Computed values

## tetragonal P42/nmc phase of HfO2 with Al (12.5% of cation sites) and Ce (6.25% of cation sites), charge-balanced by vacancies on 3.12% of the O sublattice, 0 GPa, Hf26Al4Ce2O62 quasirandom supercell, single configuration
HSE06 on r2SCAN+rVV10 geometries results
remark: the same calculation in r2SCAN+rVV10 missed its lab check; the tetragonal cell is distorted, and is tetragonal only on average
relative energy with respect to the ferroelectric Pca2_1 phase: -55.3 meV per formula unit

## Pbcn-phase Hf0.5Zr0.5O2 with Sn substituting 18.8% of the cations, 0 GPa, Hf13Zr13Sn6O64 quasirandom supercell, single configuration
DFT (LDA) results
remark: not checked against measurements
relative energy with respect to the ferroelectric Pca2_1 phase: 67.1 meV per formula unit

## Al,Sc-codoped m-HfO2 (P21/c), 3.12% Al and 3.12% Sc per cation site, compensating V_O on 1.56% of O sites, 0 GPa, Hf30AlScO63 quasirandom supercell, single configuration
r2SCAN+rVV10 results
remark: not checked against measurements
relative energy with respect to the ferroelectric Pca2_1 phase: -45.0 meV per formula unit

## antipolar orthorhombic (Pbca) Hf0.25Zr0.75O2 with Ge on 6.25% of the cation sites, stress-free, one quasi-random Zr23Hf7Ge2O64 cell
DFT (LDA) results
remark: not checked against measurements
relative energy with respect to the ferroelectric Pca2_1 phase: 5.7 meV per formula unit

## ZrO2 with the monoclinic P21/c structure and dual cation substitution by Sc (3.12%) and Nb (3.12%), 0 GPa, Zr30ScNbO64 quasirandom supercell, single configuration
HSE06 on r2SCAN+rVV10 geometries results
remark: not checked against measurements
relative energy with respect to the ferroelectric Pca2_1 phase: -62.5 meV per formula unit

## tetragonal P42/nmc Hf0.5Zr0.5O2 with Sb substituting 12.5% of the cation sites and charge-compensating vacancies on 3.12% of the O sites, 0 GPa, Hf14Zr14Sb4O62 quasirandom supercell, single configuration
DFT (LDA) results
remark: the same calculation in r2SCAN+rVV10 missed its lab check; the tetragonal cell is distorted, and is tetragonal only on average
relative energy with respect to the ferroelectric Pca2_1 phase: -24.8 meV per formula unit

## antipolar o-Hf0.5Zr0.5O2 (Pbca) with 6.25% Ca cation substitution compensated by 3.12% vacancies on the O sublattice, 0 GPa, Hf15Zr15Ca2O62 quasirandom supercell, single configuration
DFT (r2SCAN) results
remark: not checked against measurements
relative energy with respect to the ferroelectric Pca2_1 phase: -14.8 meV per formula unit

## non-polar orthorhombic (Pbcn) HfO2 with In on 18.8% of the cation sites and compensating vacancies on 4.69% of the O sites, stress-free, one quasi-random Hf26In6O61 cell
r2SCAN+rVV10 results
remark: not checked against measurements
relative energy with respect to the ferroelectric Pca2_1 phase: 106.5 meV per formula unit

## O-deficient Y-doped monoclinic ZrO2 (P21/c), 6.25% of cations replaced by Y, 1.56% of O sites vacant to balance the dopant and 1.56% more vacant and uncompensated, 0 GPa, Zr30Y2O62 quasirandom supercell, single configuration
DFT (r2SCAN) results
remark: not checked against measurements
relative energy with respect to the ferroelectric Pca2_1 phase: -36.7 meV per formula unit

## non-polar orthorhombic (Pbcn) HfO2 with Al on 6.25% of the cation sites, Sc on 6.25% of the cation sites and compensating vacancies on 3.12% of the O sites, stress-free, one quasi-random Hf28Al2Sc2O62 cell
HSE06 on r2SCAN+rVV10 geometries results
remark: not checked against measurements
relative energy with respect to the ferroelectric Pca2_1 phase: -7.4 meV per formula unit

## ZrO2 in the antipolar Pbca structure, dual-substituted on the cation sublattice with 3.12% La and 3.12% Nb, 0 GPa, Zr30LaNbO64 quasirandom supercell, single configuration
HSE06 on r2SCAN+rVV10 geometries results
remark: not checked against measurements
relative energy with respect to the ferroelectric Pca2_1 phase: -6.8 meV per formula unit

## P42/nmc tetragonal HfO2:(La,F), La on 6.25% of cation sites, F on 3.12% of anion sites, 0 GPa, Hf30La2O62F2 quasirandom supercell, single configuration
DFT-PBEsol results
remark: the same calculation in r2SCAN+rVV10 missed its lab check; the tetragonal cell has distorted in this method
relative energy with respect to the ferroelectric Pca2_1 phase: 49.0 meV per formula unit